Q: What does DFT-PBEsol give for monoclinic TiTa$_2$W$_4$ (#12)?
A: The average DOS within approximately ±0.2 eV of the Fermi level is 0.777 states/eV per atom.